[PBEsol] Mn2Sb [P4/nmm], (100) face, 9.7 Å film (remark: not the ground state): work function = 4.3 eV
[PET-OMat-S+D3(BJ) (machine-learned potential)] Hf3S5Se [Cm]: energy of formation = -1.6 eV per atom
[PBE+D4] Al4P2AsSb [Cm], (010) face, 8.1 Å film (remark: doubtful: it includes the strain energy of another functional's geometry): surface energy = 0.9 J/m²
[HSE03] Sc3AlN4 [C2/m]: calculated band gap = 1.1 eV